orthorhombic CaCl2(001) [Pnnm], thickness t = 8.2 Å by HSE06 → calculated min. direct gap 6.375 eV; vs expt.: bulk CaCl2 (Pnnm): band gap 10.5 eV (single crystal, XPS and quantum yield)
rhombohedral MgZnTe2(11-20) [R3m], thickness t = 8.8 Å by HSE06@PBE → VBM depth below vacuum 5.99 eV
tetragonal AlAg [P4/mmm] by MACE-MPA-0 (machine-learned potential) → G_Hill 13.85 GPa, isotropic Young's modulus in the Voigt–Reuss–Hill (VRH) scheme 39.19 GPa, mixing energy relative to Ag and Al in the Fm-3m structure -16.88 meV atom⁻¹, VRH Poisson's ratio 0.415, longitudinal acoustic velocity (polycrystalline average) 3.775 km/s, vt (polycrystal) 1.440 km/s
rhombohedral Sc2BiFeO6 [R3], neutral bismuth-on-scandium antisite (BiSc) (site 1 of 2), 40 atoms per supercell by PBE → cell spin magnetic moment 20 μ_B, largest on-site spin moment 3.941 μ_B
orthorhombic RuTaO4 [Cmmm] by PBE → volume per atom 11.5 A^3/atom
HfTiSi2O8 [I-4m2], neutral Hf-on-Si antisite (site 2 of 2), 36-atom cell, from the pure elements by SevenNet-0 (machine-learned potential) → formation energy 1.10 eV
CoPt, slab cut parallel to the (11-20) plane, t_film ≈ 8 Å, surface ∥ parent {110}_cubic by PBE → magnetic moment 1.16 μB per atom
PdPtGe [P1], neutral Pt-on-Pd antisite (site 3 of 3), 27-atom cell, from the pure elements by PBEsol → formation energy 0.23 eV
orthorhombic CsI3(001) [Pnma], thickness t = 15.7 Å by PBEsol → EA 4.22 eV
monoclinic PbZnO2(010) [P21/m], thickness t = 16.5 Å by PBEsol (remark: doubtful: the cells may differ in a second way, such as a distortion that only some of them made, so their differences needn't come from the stated change) → EA 3.10 eV
rock-salt ZrN, fluorine-on-nitrogen substitution (FN), sublattice concentration 1/16 by PBEsol → DOS within ~0.4 eV of EF 0.333 states/eV per atom
tetragonal Pt2Si [I4/mmm], neutral silicon vacancy defect (VSi), 24-atom supercell, Si-rich conditions by PET-OMat-S (machine-learned potential) → formation energy 2.25 eV
hexagonal Zr3Ti2Si3 [P63/mcm], neutral zirconium vacancy defect (VZr), 32 atoms per supercell by r2SCAN → mean outward NN displacement Δr around the defect -0.008 Å, maximum displacement of a host atom from its unrelaxed position 0.051 Å
orthorhombic ZrTiNbN3(010) [Imm2], thickness t = 6.6 Å by PBE → electron work function 2.69 eV
pyrite IrO2 by r2SCAN → ΔEf -0.86 eV per atom; vs expt.: IrO2 (P42/mnm): formation enthalpy -240.16 kJ/mol (298 K)
orthorhombic HgGeSe2 [Pmn21] by PBEsol → unit-cell parameter a 3.921 Å, b-axis lattice constant 4.520 Å, lattice parameter c 10.55 Å, ρ 7.654 g/cm3, average nearest-neighbor distance ⟨dNN⟩ 2.492 Å, separation of the closest pair of atoms 2.426 Å
Cs2LiAgCl4 [P4mm] by PBEsol → ΔEf -1.60 eV per atom
monoclinic In2Ga3As5 [Cm], neutral copper at an interstitial site (Cu_{i}), pure-element reservoirs, 30-atom supercell by PET-MAD-S 1.6 (machine-learned potential) → formation energy 1.41 eV
cubic EuTe(001) [Fm-3m], thickness t = 9.6 Å by revPBE → largest on-site spin moment 7.040 μ_B
orthorhombic HfGe2(001) [Cmcm], thickness t = 5.6 Å by PBEsol → electron work function 4.29 eV
Sn2ZnO3 [C2/m], (100) surface, 13.3 Å film by r2SCAN → surface energy 0.50 J/m2
α-Ti(11-20), thickness t = 7.2 Å by MACE-MPA-0 (machine-learned potential) → surface energy 1.85 J/m2; vs expt.: Ti (P63/mmc): mean surface energy 1.7 J/m²
cubic SnSi3Ge4 [P-43m], boron-on-silicon substitution (BSi), sublattice concentration 1/12 by vdW-DF-cx → calculated occupied-unoccupied gap 0.000 eV
trigonal SnSi5Ge6 [P3m1], neutral germanium vacancy defect (VGe) (site 5 of 6), pure-element reservoirs, 36-atom supercell by PBE (remark: doubtful: it includes the strain energy of another functional's geometry) → formation energy 2.52 eV
AlB2-type CaGa2(11-20) [P6/mmm], thickness t = 4.3 Å by r2SCAN → DOS within ~0.2 eV of EF 0.750 states/eV per atom
Ta2CN [P3m1], (11-20) surface, 6.5 Å film by LDA → electron work function 4.11 eV
anti-CdI2-type Ta2C, tungsten-on-tantalum substitution (WTa), sublattice concentration 1/18 by r2SCAN (remark: doubtful: it includes the strain energy of another functional's geometry) → substitution energy E_sub 1.01 eV
ilmenite CoTiO3(0001), thickness t = 13.8 Å by PBEsol → average nearest-neighbor distance ⟨dNN⟩ 1.888 Å, distance between the top and bottom atomic planes of the slab 12.10 Å, separation of the closest pair of atoms 1.824 Å
In4Se3S [C2/m], sheet, 1 layer by PBE+D3(BJ) (remark: doubtful) → EA 4.45 eV
trigonal Li2SnF6(10-10) [P-31m], thickness t = 8.7 Å by HSE06 → EA 2.68 eV
WMoSe4, 2D sheet by rev-vdW-DF2 → VBM depth below vacuum 5.43 eV
rhombohedral TlBiS2 [R-3m], (0001) biaxial strain, ε∥ = +1.5% by r2SCAN → calculated largest Eg near the Fermi energy 0.657 eV, calculated occupied-unoccupied gap 0.657 eV; vs expt.: unstrained TlBiS2 (R-3m): band gap 0.4 eV